First-principles data

compound; symmetry; system; theory; result
tetragonal NaPoS2; I41/amd; -; PBEsol; heat of formation -0.6 eV atom⁻¹
Ir2Co2SiGe; P4mm; 1 + 1 superlattice; PBEsol; net spin moment 0.3 μ_B/atom
orthorhombic Pd3Sn; Pmmn; -; r2SCAN; calculated Eg 0.0 eV
tetragonal GaGeSc2Ti2; P4/nmm; 2 + 2 superlattice; PBEsol+DMFT; "largest persistent d-electron local moment in the paramagnet 0.331 μB; largest unscreened (instantaneous) d-shell local moment 1.674 μB; QP mass enhancement 1.247"
tetragonal PdV5; P4/mmm; -; LDA; density of states N(E) averaged over approximately EF ± 0.4 eV 1.208 states/eV per atom
monoclinic C2CsN2Rb; Pm; 1 + 1 superlattice; HSE06; "onset energy of strong light absorption (abs. coeff. 10/μm) 7.462 eV; R at 589 nm 4.811 %; 589 nm refractive index 1.562; Im(ñ) at 589 nm 0.000; 193 nm refractive index 1.780; Im(ñ) at 193 nm 0.000"
orthorhombic Ag2AlGaPd4; Pmmm; 2 + 2 superlattice; r2SCAN; heat of formation -0.5 eV atom⁻¹
tetragonal CaGa8La2Mg; P-4m2; 2 + 2 superlattice; HSE06; calculated Eg 0.0 eV